the reaction cyclo[CH2CH2CH2CH2CH2]* → cyclo[CH2CH2CH2CH2CH]* + H* on Si-terminated PtSi(011) (axes b < a < c) by harmonic transition-state theory on RPBE//rev-vdW-DF2 -> log10 of the backward rate constant in s⁻¹ (300 °C, per site at unit coverages) -5.7, log10 of the reaction probability per collision from the gas (300 °C) -17.0
van der Waals heterostructure of monolayer PtS₂ on polar monolayer Ga₂S₃ (α-In₂Se₃ structure), 1×1 on 1×1 cells, the polar layer strained to fit, the polar layer's dipole towards PtS2, which lies on its fourfold side by rev-vdW-DF2 with spin-orbit coupling (remark: not checked against measurements) -> valence band maximum relative to the vacuum above (at 0.27 of the way from Γ to M) -5.610 eV, share of the valence band maximum on layer 1 from the bottom 100 %, share of the valence band maximum on layer 2 from the bottom 0.00 %, conduction band minimum relative to the vacuum above (at 0.46 of the way from Γ to M) -4.774 eV, share of the conduction band minimum on layer 1 from the bottom 3 %, share of the conduction band minimum on layer 2 from the bottom 97 %
cleavage of the Si–O bond in the Ti silicate model cluster Si(OH)₃-OTi(OH)₃ by aqueous HF, 3 further explicit waters, etchant at 1 mol/L, associative path by ωB97M-V/SMD//B3LYP-D4 (remark: this method missed its lab check; includes the metal's uptake of water; the metal may hold too few waters; forms with a further bridge, which can be much lower, were left out) -> Gibbs energy of the product complex relative to the separated reactants (25 °C) 5.9 kJ/mol
amorphous oxide of Ga and Zn in the atomic ratio 5:1, O atom (bonded to 3 Ga; 3.10 Å from the defect) at an O vacancy holding two H (charge 0; as two H on metals; the missing O was bonded to 3 Ga; nearest metals Ga at 1.6 Å, Ga at 2.0 Å, Ga at 2.1 Å, Ga at 3.5 Å and Ga at 3.5 Å) by HSE06 on r²SCAN geometries (remark: such values missed their lab check; a learned potential made the glass) -> quadrupole coupling C_Q of ¹⁷O 4.34 MHz
amorphous Ga-Zn oxide (Ga:Zn = 1:5), Zn atom (neighbours O at 1.92, 1.98 and 2.02 Å; H at 1.72 Å; nearest metal Ga at 2.96 Å; 1.72 Å from the defect) at an O vacancy holding one H (charge 0; as H on metal; the missing O was bonded to 1 Ga and 3 Zn; nearest metals Ga at 1.7 Å, Zn at 2.0 Å, Zn at 2.0 Å, Zn at 2.2 Å and Zn at 3.1 Å) by LAK on r²SCAN geometries (remark: not checked against measurements; a learned potential made the glass; the isotropic part lacks core polarization; this form is never the stable one in HSE06) -> isotropic ⁶⁷Zn hyperfine coupling 9.6 MHz, principal ⁶⁷Zn hyperfine value (smallest in size) 7.8 MHz, principal ⁶⁷Zn hyperfine value (middle in size) 8.6 MHz, principal ⁶⁷Zn hyperfine value (largest in size) 12.4 MHz
OH/H-terminated Ge(100)-(2×1) (one of each per dimer, all OH on the same side of the dimer row), gain peak (mostly the antisymmetric C-H stretch of CH3 bonded to N; the 2nd highest in wavenumber of 3 such) in the infrared difference spectrum (after less before, reacting groups only, field normal to the surface, 20 cm-1 line width) of the step O-H* + Hf(NMe2)4 → O-Hf(NMe2)3* + HNMe2, 1.3 nm² cell by r²SCAN+rVV10 (remark: not checked against measurements; this method's intensities are noisy on Si and Ge, and weak ones by twofold or more; the product may have lower forms) -> infrared intensity gained (per cell, as that of one line of the same height) 29 km/mol
B(NMe2)3 adsorbed on α-cristobalite SiO2(101) with 4.9 single silanols per nm², coverage 0.61 per nm², intact by r²SCAN+rVV10 -> shortest hydrogen bond (O-H···N, from the surface's H to the acceptor) 1.88 Å, largest change in B-N bond length on adsorption 0.018 Å, largest change in C-N bond length on adsorption 0.014 Å
amorphous WO₃ with an OH density of 4.1 nm⁻², as a model of native W oxide, reaction O-H* + MoOCl4 → O-MoOCl3* + HCl, 1.46 nm² cell, gas at 10 Pa by transition-state theory on HSE06-D3(BJ)//r²SCAN+rVV10 (remark: r2SCAN+rVV10 missed its lab check on sticking probabilities; a lower path may exist; one patch of a glass that a learned potential made; the saddle may be that of another motion) -> Arrhenius activation energy of the reaction from the adsorbed state (250 °C) 0.73 eV, log10 of the rate constant of the reaction from the adsorbed state in s⁻¹ (250 °C) 6.1, log10 of the reverse rate constant in s⁻¹ (250 °C) 8.6, log10 of the reaction probability per collision (250 °C) -1.2
amorphous CaMgSi2O6, reaction Mg-O + H2O → Mg-OH + H-O of one molecule with one Mg-O bond, at one 1.91 Å bond picked as typical, with the attacked Mg bonded to 4 O, and the leaving O to 1 Si, 1 Mg and 1 Ca at angles of 98° and 142° to the bond, before the molecule comes by r²SCAN+rVV10 (remark: a learned potential made the glass) -> Bader charge of the attacked Mg 1.68 e, Bader charge of the leaving O -1.61 e
reaction of H₃PO₄ with SiF₃–OSi(OH)₂F (model compound for SiO₂) that cleaves the Si–O linkage in aqueous solution, 3 further explicit waters, etchant at 1 mol/L, associative path by ωB97M-V/SMD//B3LYP-D4 (remark: this method missed its lab check) -> electronic energy of the reactant complex relative to the separated reactants -59.7 kJ/mol, electronic energy of the first transition state relative to the separated reactants (Si-O forms) -54.6 kJ/mol, electronic energy of the first intermediate relative to the separated reactants (adduct) -75.7 kJ/mol, electronic energy of the second transition state relative to the separated reactants (Si-O forms) -43.4 kJ/mol, electronic energy of the second intermediate relative to the separated reactants (adduct) -78.6 kJ/mol, electronic energy of the third transition state relative to the separated reactants (H transfer) -56.7 kJ/mol
gas-phase reaction SiCl3(CH2CH2CH3) + Si(OH)(CH3)(OSiH3)2 → Si(CH3)(OSiH3)2(OSiCl2(CH2CH2CH3)) + HCl, second reactant: a molecular model of a silanol beside a methyl; surface modeled: a low-k organosilicate by transition-state theory with Eckart tunneling on ωB97M-V//ωB97X-D3(BJ) (remark: not checked against measurements; part of the path wasn't followed, so the barrier may be higher) -> log10 of the rate constant in cm³ molecule⁻¹ s⁻¹ (100 °C, high-pressure limit) -24.4, log10 of the rate constant in cm³ molecule⁻¹ s⁻¹ (200 °C, high-pressure limit) -23.0, log10 of the rate constant in cm³ molecule⁻¹ s⁻¹ (300 °C, high-pressure limit) -22.0, log10 of the rate constant in cm³ molecule⁻¹ s⁻¹ (400 °C, high-pressure limit) -21.4
amorphous In-Zn oxide (In:Zn = 5:1), In atom (bonded to 5 O; to 6 O without the defect; 2.80 Å from the defect) at an O vacancy (charge +2; the missing O was bonded to 4 In and 1 Zn; nearest metals Zn at 2.2 Å, In at 2.5 Å, In at 2.6 Å, In at 2.7 Å and In at 2.8 Å) by LAK on r²SCAN geometries (remark: such values missed their lab check, which had only other elements; a learned potential made the glass; the sign means little, as η is near 1) -> quadrupole coupling C_Q of ¹¹⁵In 200 MHz